DFT results

compound & system & theory & remark & ¹⁷O quadrupolar coupling constant C_Q [MHz] \\
\hline
amorphous In-Zn oxide (In:Zn = 1:2) & O atom (bonded to 1 In and 3 Zn at 1.96 to 2.11 Å), defect-free, quenched sample 4 & HSE06 on r2SCAN geometries & such values missed their lab check; a learned potential made the glass & 2.23 \\
amorphous Ga-Zn oxide (Ga:Zn = 1:1) & O atom (bonded to 2 Ga and 1 Zn; 3.85 Å from the defect) at interstitial H (charge +1; as a hydroxyl; nearest metals Ga at 2.4 Å, Ga at 2.5 Å, Ga at 2.6 Å, Zn at 2.9 Å and Zn at 3.1 Å) & LAK on r2SCAN geometries & such values missed their lab check; a learned potential made the glass; includes a lasting rearrangement of the glass & 4.55 \\